Zr3Ti5N8 (F222), B substituting for N (site 2 of 5), 1 in 16 / HISS / density of states within about 0.4 eV of the Fermi level: 0.309 states/eV per atom
TaPd2 (100) surface (Immm, #71), thickness t = 4.3 Å / PET-MAD-S 1.6 (machine-learned potential) / surface energy: 2.38 J/m2